Calculated properties

At the r2SCAN+rVV10 level, a random alloy of As2Te1.111Se1.889 (space group C2/m) shows a ΔH_mix of 7.3 meV/atom, a regular solution parameter Ω of 0.052 eV per shared site, a mass per unit volume of 5.56 g/cm3 and a volume in excess of the Vegard's law prediction of 1.3 %.

At the r2SCAN level, a random alloy of Au3In0.25Sc0.75 (space group Pmmn) shows a ΔH_mix of 6.6 meV/atom, a regular solution parameter Ω of 0.140 eV per shared site, a mass per unit volume of 15.02 g/cm3 and a volume in excess of the Vegard's law prediction of 0.0 %.

At the r2SCAN+rVV10 level, a randomly substituted solid solution of GaSb1−xPx (x = 0.111) (space group #216) shows a ΔH_mix of 19.0 meV/atom, a regular solution parameter Ω of 0.385 eV per shared site, a mass per unit volume of 5.50 g/cm3 and a volume in excess of the Vegard's law prediction of -0.1 %.

At the r2SCAN+U level, a randomly substituted solid solution of NixFe1−xTiO3 (x = 0.75) (space group #148) shows a ΔH_mix of 1.9 meV/atom, a regular solution parameter Ω of 0.052 eV per shared site, a mass per unit volume of 4.99 g/cm3 and a volume in excess of the Vegard's law prediction of 0.0 %.

According to r2SCAN, a randomly substituted solid solution of Ti1.25Sc3.75Ge4 (space group #62) (remark: The cell didn't keep the structure that is given, since it was strained by 7%, so its values are those of a distorted form) has a ΔH_mix of 21.5 meV/atom, a regular solution parameter Ω of 0.207 eV per shared site, a total spin moment per atom of 0.10 μ_B/atom, a mass per unit volume of 5.11 g/cm3 and a volume in excess of the Vegard's law prediction of 0.6 %.

At the r2SCAN level, a random alloy of HfTaSi (space group I4/mcm) shows a ΔH_mix of 10.9 meV/atom, a regular solution parameter Ω of 0.066 eV per shared site, a total spin moment per atom of 0.00 μ_B/atom, a mass per unit volume of 12.52 g/cm3 and a volume in excess of the Vegard's law prediction of -0.6 %.

At the r2SCAN level, a randomly substituted solid solution of TaCrAlC (space group #194) shows a ΔH_mix of 57.5 meV/atom, a regular solution parameter Ω of 0.460 eV per shared site, a mass per unit volume of 8.62 g/cm3 and a volume in excess of the Vegard's law prediction of 3.0 %.

According to r2SCAN, a random alloy of La0.125Y0.875ScO3 (space group Pnma) has a ΔH_mix of 5.4 meV/atom, a regular solution parameter Ω of 0.245 eV per shared site, a mass per unit volume of 5.04 g/cm3 and a volume in excess of the Vegard's law prediction of 0.1 %.

At the r2SCAN level, a randomly substituted solid solution of Cr2Ga0.75Ge0.25C (space group #194) shows a ΔH_mix of -1.9 meV/atom, a regular solution parameter Ω of -0.040 eV per shared site, a total spin moment per atom of 0.00 μ_B/atom, a mass per unit volume of 6.56 g/cm3 and a volume in excess of the Vegard's law prediction of -0.6 %.

According to r2SCAN+rVV10, a randomly substituted solid solution of CdxPb1−xSe (x = 0.639) (space group #186) (remark: The cell didn't keep the structure that is given, since its atoms moved up to 1.8 Å from their sites, so its values are those of a distorted form) has a ΔH_mix of 44.3 meV/atom, a regular solution parameter Ω of 0.384 eV per shared site, a mass per unit volume of 6.30 g/cm3 and a volume in excess of the Vegard's law prediction of -4.1 %.

At the r2SCAN+rVV10 level, a randomly substituted solid solution of MgxAg1−xTe (x = 0.75) (space group #186) shows a ΔH_mix of 51.5 meV/atom, a regular solution parameter Ω of 0.550 eV per shared site, a total spin moment per atom of 0.01 μ_B/atom, a mass per unit volume of 4.38 g/cm3 and a volume in excess of the Vegard's law prediction of 1.2 %.

According to r2SCAN+U, a random alloy of LaTi0.5Sc0.5O3 (space group Pnma) has a ΔH_mix of 3.5 meV/atom, a regular solution parameter Ω of 0.069 eV per shared site, a total spin moment per atom of 0.00 μ_B/atom, a mass per unit volume of 5.98 g/cm3 and a volume in excess of the Vegard's law prediction of 0.0 %.

According to r2SCAN, a randomly substituted solid solution of CoxRu1−xGa (x = 0.733) (space group #221) has a ΔH_mix of 1.7 meV/atom, a regular solution parameter Ω of 0.017 eV per shared site, a mass per unit volume of 9.55 g/cm3 and a volume in excess of the Vegard's law prediction of 0.3 %.

At the r2SCAN+rVV10 level, a randomly substituted solid solution of AgInxAl1−xTe2 (x = 0.65) (space group #122) shows a ΔH_mix of 2.2 meV/atom, a regular solution parameter Ω of 0.038 eV per shared site, a mass per unit volume of 5.75 g/cm3 and a volume in excess of the Vegard's law prediction of 0.0 %.

At the r2SCAN+rVV10 level, a random alloy of HgS0.881Te0.119 (space group P3221) shows a ΔH_mix of 12.6 meV/atom, a regular solution parameter Ω of 0.240 eV per shared site, a mass per unit volume of 8.16 g/cm3 and a volume in excess of the Vegard's law prediction of 1.0 %.

At the r2SCAN level, a random alloy of V0.25Cr0.75 (space group Im-3m) shows a ΔH_mix of 34.2 meV/atom, a regular solution parameter Ω of 0.182 eV per shared site, a mass per unit volume of 6.63 g/cm3 and a volume in excess of the Vegard's law prediction of -0.7 %.

At the r2SCAN level, a randomly substituted solid solution of CaxSr1−xMoO4 (x = 0.25) (space group #88) shows a ΔH_mix of 4.4 meV/atom, a regular solution parameter Ω of 0.141 eV per shared site, a mass per unit volume of 4.59 g/cm3 and a volume in excess of the Vegard's law prediction of 0.1 %.

According to r2SCAN, a randomly substituted solid solution of CrxZn1−xPt3 (x = 0.5) (space group #221) has a ΔH_mix of -11.9 meV/atom, a regular solution parameter Ω of -0.190 eV per shared site, a mass per unit volume of 18.08 g/cm3 and a volume in excess of the Vegard's law prediction of -0.1 %.

At the r2SCAN level, a randomly substituted solid solution of AgInxAl1−xO2 (x = 0.633) (space group #166) shows a ΔH_mix of 37.4 meV/atom, a regular solution parameter Ω of 0.645 eV per shared site, a mass per unit volume of 6.96 g/cm3 and a volume in excess of the Vegard's law prediction of -0.2 %.

According to r2SCAN, a randomly substituted solid solution of ZrSiS1−xSex (x = 0.25) (space group #129) has a ΔH_mix of 7.3 meV/atom, a regular solution parameter Ω of 0.117 eV per shared site, a mass per unit volume of 5.16 g/cm3 and a volume in excess of the Vegard's law prediction of -0.1 %.

According to r2SCAN, a random alloy of Ta0.75Zr0.25Ir3 (space group Pm-3m) has a ΔH_mix of -9.0 meV/atom, a regular solution parameter Ω of -0.192 eV per shared site, a mass per unit volume of 20.39 g/cm3 and a volume in excess of the Vegard's law prediction of 0.0 %.

At the r2SCAN level, a randomly substituted solid solution of NbxCr1−xSi2 (x = 0.5) (space group #180) shows a ΔH_mix of 72.6 meV/atom, a regular solution parameter Ω of 0.871 eV per shared site, a total spin moment per atom of 0.04 μ_B/atom, a mass per unit volume of 5.40 g/cm3 and a volume in excess of the Vegard's law prediction of 1.3 %.

According to r2SCAN, a randomly substituted solid solution of (AlxLu1−x)2O3 (x = 0.9375) (space group #167) has a ΔH_mix of 41.5 meV/atom, a regular solution parameter Ω of 1.772 eV per shared site, a mass per unit volume of 4.56 g/cm3 and a volume in excess of the Vegard's law prediction of 0.1 %.

According to r2SCAN+rVV10, a randomly substituted solid solution of Bi2Te2Se0.467S0.533 (space group #166) has a ΔH_mix of 2.0 meV/atom, a regular solution parameter Ω of 0.040 eV per shared site, a mass per unit volume of 7.46 g/cm3 and a volume in excess of the Vegard's law prediction of -0.2 %.